Task: estimate the ωB97M-V//ωB97X-D3(BJ) result for the product complex (PC) for the ligand exchange TiHCl3(g) + SiH4(g) → TiH2Cl2(g) + SiH3Cl(g) (spin singlet) (remark: not checked against measurements).
Answer: ΔH_298 with respect to the isolated reactants 65.2 kJ mol⁻¹

Task: estimate the rev-vdW-DF2 result for an ordered monolayer of the amine C18H39N (R-NH2 → RNH2*, R = octadecyl) on clean α-Al2O3(1-102) surface (4.11 molecules/nm², 1 per cell) (remark: this kind of calculation missed its lab check).
Answer: monolayer height, measured from the uncoated surface's highest atom to the molecules' highest atom with H omitted 17.4 Å

Task: estimate the PBEsol ΔSCF on r2SCAN+rVV10 geometries result for a C atom (in C6H16HfN2; bonded to 3 H and C; one of 2 alike) of the adsorbed product of the step O-H* + O-Hf(NEtMe)3* → (O)2Hf(NEtMe)2* + HNEtMe (earlier: Hf(NEtMe)4 binds at O-H and loses NEtMe as HNEtMe) on hydroxylated m-ZrO2(-111) at a bridging OH coverage of 4.5 nm⁻² (adsorbed at an areal density of 0.75/nm²) (remark: its lab check passed, but had no case like this; the product may have lower forms).
Answer: C 1s binding energy (referenced to the vacuum level of the adsorbate-free surface, calibrated to one measured line) 289.55 eV

Q: What does r2SCAN+rVV10 give for a C atom (bonded to H and 2 C, and to 2 Mo of the surface; one of 2 alike) of intact adsorbed CpH on clean Mo(110) surface (adsorbed at an areal density of 0.89/nm²)?
A: The r(C-H) is 1.11 Å, the minimum bond distance r_min(C–C) is 1.46 Å, the max. C-C bond distance is 1.52 Å, the minimum C–Mo bond distance to the substrate is 2.35 Å, the max. C-Mo bond length (adsorbate-substrate) is 2.42 Å and the vertical distance above the highest heavy atom of the adsorbate-free surface is 2.1 Å.

Task: estimate the r2SCAN on r2SCAN+rVV10 geometries result for a surface Ir atom (bonded to 9 Ir, and to C of the adsorbate; 0.1 Å above the adsorbate-free surface's top heavy atom) beside the adsorbed product of the step AlMe2(OiPr) → AlMe(OiPr)* + Me* on clean Ir(111) surface (adsorbed at an areal density of 0.98/nm²) (remark: the product may have lower forms).
Answer: ground-state q_Bader(Ir) 0.08 e and final-state partial charge on Ir from Bader analysis, including the charge of the core hole -0.11 e

Q: What does r2SCAN+rVV10 give for the reaction HCl(g) → HCl(surface, split or whole) on diamond(100)-(2×1), with one H on each dimer atom, after adsorbing 2.0 HCl per nm² (1.01 nm² cell) (remark: this method missed its lab check on metals; a rebuilt layer, which a real surface needn't reach)?
A: The mean ΔE_rxn from zero up to this coverage is 0.31 eV and the mean reaction energy between 1.0 nm⁻² and this coverage is -0.29 eV.

Task: estimate the transition-state theory on RPBE//r2SCAN+rVV10 result for the reaction SiHCl2* → SiCl2* + H* (decomposition of an adsorbed fragment; the group's H moves to a surface Si atom that is three or more bonds from its site, and its Si atom bonds to a surface Si atom that is two bonds from its site) at the two atoms of one dimer (Si-SiHCl2 and Si-H) on otherwise clean Si(001)-2×1 (2.36 nm² cell) (remark: r2SCAN+rVV10 missed its lab check on barriers; a lower path may exist; the reference surface relaxed to a lower form).
Answer: log10 of the rate coefficient for crossing the barrier, in s⁻¹, at 400 °C 1.8, log10 of the rate coefficient for crossing the barrier, in s⁻¹, at 600 °C 4.3, log10 of the rate coefficient for crossing the barrier, in s⁻¹, at 800 °C 5.8 and log10 of the rate coefficient for crossing the barrier, in s⁻¹, at 1000 °C 6.9

Task: estimate the PBE0-D3(BJ)//ωB97X-D3(BJ) result for the gas-phase ion-pair formation e⁻ + LaH(NMe2)2 → La(NMe2)2⁺ + H⁻ + e⁻ (remark: not checked against measurements).
Answer: reaction threshold energy from thermochemistry at 0 K 6.81 eV